Simulation summary

Li5Cd2GaGe2O10 (P21, #4) was studied in HISS, where its calculated E_g (HISS) equals 5.07 eV and its calculated excess of the smallest direct bandgap over the fundamental bandgap at the HISS level equals 0.00 eV.